Calculated properties

Formula  Space group  System  Theory  Remark  Result
C6H12N2PdS4  P-1  (100) biaxial strain, ε = -3%  r2SCAN+rVV10  -  volume 11 Å³/atom
MnCd2Bi3S6  C2/m  -  HSE06 hybrid DFT  not the ground state  density of states within about 0.4 eV of the Fermi level 0.298 states/eV per atom; spin polarisation near the Fermi level 11.96 %; largest spin moment on one atom 3.508 μB
Rb4RuO4  C2/m  in the unit cell of Cs4RuO4  r2SCAN meta-GGA  -  net moment 0.2 μB/atom
TiTaRu2Al4  P4mm  -  PET-OMat-S (machine-learned potential)  -  bulk modulus 119 GPa